Computed values

1. bare Ir(111) surface, surface Ir atom (bonded to 9 Ir, and to C of the adsorbate; 0.1 Å above the adsorbate-free surface's top heavy atom) beside the adsorbed product of the step SiMe3* → SiMe2* + Me* (earlier: SiMe3(NMe2) dissociates at its bond to NMe2), surface coverage 0.98 nm⁻²: r2SCAN ΔSCF on r2SCAN+rVV10 geometries (remark: its lab check passed, but had no case like this; the product may have lower forms) Ir 4f7/2 core-level binding energy relative to E_F (calibrated against one experimental peak) 60.51 eV, Ir 4f7/2 CLS relative to the substrate component -0.30 eV, Ir 4f7/2 core-level shift excluding final-state screening, relative to the same line of the substrate -0.41 eV, final-state (screening) contribution to the Ir 4f7/2 binding energy shift from the substrate line 0.11 eV